DFT results

monoclinic HfO2 (P21/c), interstitial O, net spin 1 μB at charge -1 and 0 μB at charge -2
functional: HISS
remark: one charge is never the lowest (negative U)
mass-weighted structural difference ΔQ = (Σ m<sub>i</sub> ΔR_i²)^½ between charge states -1 and -2: 4.34 amu^½ Å
max. atomic displacement, -1/-2: 0.34 angstrom

Zn_Al substitutional defect at the 180° DW on (21-30) in wz-AlN, IDB* structure, kink-kink separation 2.5 cells, kink-mediated wall motion using the existing kinks, defect charge state q = -1, areal density 1/(82 Å²) on the wall
functional: LDA on r²SCAN+rVV10 geometries
remark: not checked against measurements; uncorrected for its images' field, which can attract the wall
migration barrier for the domain-wall step through the defect, easier direction: 0.887 eV
migration barrier for the domain-wall step through the defect, harder direction: 0.892 eV
overall DW propagation barrier across the defect site (easier direction): 1.098 eV
highest overall energy barrier for domain-wall motion past the defect in the harder direction: 1.132 eV